Simulation summary

Q: What does DD-PBE0 on HSE06 geometries give for the arsenic–chlorine complex (As_Si–Cl_C) in 4H-silicon carbide (4H polytype, charge -1, spin 1/2, on the hexagonal site of C and the hexagonal site of Si, about C1 symmetry, nucleus: Cl with 2 Si at 2.12 to 2.40 Å, part of the defect, 2.4 Å from the atom with the most spin) (remark: the isotropic part lacks core polarization)?
A: The ³⁵Cl isotropic HFCC is 16.8 MHz and the axial part b of the chlorine-35 hyperfine interaction (where A∥ = a + 2b) is 2.92 MHz.

Task: estimate the HSE06 result for the chlorine–magnesium complex (Cl_O–Mg_Zr) in monoclinic zirconia (charge 0, spin 1/2, on the O site with 3 Zr at a mean 2.09 Å, about C1 symmetry, nucleus: Cl with 1 Mg at 2.34 Å, 3 Zr at 2.49 to 3.26 Å and 1 O at 2.50 Å, part of the defect, 2.5 Å from the atom with the most spin) (remark: this charge is never the stable one; the isotropic part lacks core polarization; in a test radical the isotropic part was over 25% off the all-electron value).
Answer: ³⁵Cl isotropic HFCC 49.1 MHz and axial part b of the chlorine-35 hyperfine interaction (where A∥ = a + 2b) 20.4 MHz